First-principles data

Task: estimate the r2SCAN on r2SCAN+rVV10 geometries result for a slab model of the monoclinic Hf0.5Zr0.5O2 (110) surface (P21/c, free-standing, 8 cation layers) (Hf and Zr ordered in alternating planes, 3 × (O → 2 F) per face per 38 Å² surface cell) (remark: not checked against measurements).
Answer: E_surf (mean of both faces, relative to the crystal and free HF and H2O at 0 K) -0.86 J/m², relative energy ΔE with the bulk m-phase (P21/c) and isolated HF and H2O at 0 K as reference states -256.3 meV per cation, total energy of the corresponding bulk phase relative to the bulk m-phase (P21/c) 0.3 meV per cation, formation energy of the F-substituted slab from the clean slab and HF with loss of H2O, per O replaced by 2 F (negative if favourable) -1.937 eV and absolute electrostatic potential energy difference between the vacuum regions on either side of the slab 0.17 eV

Q: What does r2SCAN on r2SCAN+rVV10 geometries give for one Kr atom in borophosphosilicate glass (BPSG) with 3 B and 2 P atoms per 14 Si atoms (Si28B6P4O75 cell) (guest in the most stable position of one cell, its centre 2.98 Å from the nearest atom of the empty glass, nearest guest–host pair Kr–O at 3.12 Å) (remark: not checked against measurements; the glass is a bond-switching model)?
A: The E_sol (vs. free gas, < 0 if bound) is 0.02 eV.

Task: estimate the ωB97X-D3(BJ) result for gaseous GaMe3(OMe2)⁻ (doublet, in loosely held pieces, anion of: (dimethyl ether)trimethylgallium) (remark: the ion is at best metastable).
Answer: zero-point vibrational energy 5.074 eV

Q: What does r2SCAN ΔSCF give for the point defect Ti_{i} in monoclinic HfO2 (P21/c) (charge +4, atom: Ti with 5 O at 1.83 to 1.97 Å and 2 Hf at 2.62 to 2.83 Å, part of the defect) (remark: such values missed their lab check, which had only other elements)?
A: The Ti 2p BE shift due to initial-state effects, relative to the Ti-on-Hf defect at q = 0 is 0.15 eV.

Q: What does DD-PBE0 give for interstitial hydrogen in amorphous indium zinc oxide (In:Zn = 5:1) (sample #5 (174 atoms), Fermi level at the CBM, relative to ½H2) (remark: a learned potential made the glass; not checked against measurements; includes a lasting rearrangement of the glass)?
A: The defect formation energy at the lowest-energy site (q = -1, OH beside two trapped electrons) is -0.40 eV.

Q: What does LAK give for V3B4 (Immm) (remark: not checked against measurements)?
A: The specific Sharvin conductance, (001) plane is 0.716 ×10¹⁵ S/m², the specific Sharvin conductance, (100) plane is 0.887 ×10¹⁵ S/m², the specific Sharvin conductance, (010) plane is 0.783 ×10¹⁵ S/m², the specific Sharvin conductance, (110) plane is 0.796 ×10¹⁵ S/m², the specific Sharvin conductance, (101) plane is 0.880 ×10¹⁵ S/m² and the specific Sharvin conductance, (011) plane is 0.778 ×10¹⁵ S/m².

Q: What does HISS + one-dimensional multiphonon theory with HSE06 coupling give for the point defect Hf_{C} in C (Fd-3m) (net spin moment: 1 μB for charge +1, 0 μB for charge 0) (remark: from an extrapolated curve; such values missed their lab check badly, and real capture can be far faster)?
A: The direct nonradiative multiphonon hole capture cross section at T = 300 K, initial charge state 0 is 3.5e-16 cm².

Q: What does r2SCAN molecular dynamics give for one impact of a neutral 35 eV Ar atom on clean Si(100)-p(2×2) with buckled dimers (normal incidence, impact parameters 1.79 Å to top-layer Si and 0.84 Å to Si at depth 1.4 Å, slab at 0 K, depth measured from the topmost host atom, positive inward) (remark: one trajectory, not a mean)?
A: The ΔPE at 429.7 fs is 15.44 eV and the ΔPE at 513.7 fs is 13.59 eV.